DFT results

[DFT (LDA)] full-Heusler Co2MnSi, lattice parameters set to Co2MnGa values: bulk modulus B = 225 GPa
[DFT (PBE)] NbO5Ta in No. 6, uniaxial strain ε = -0.75% along [001]: distance from Nb to its farthest first-shell neighbor = 2.273 Å, average lateral strain = 0.293 %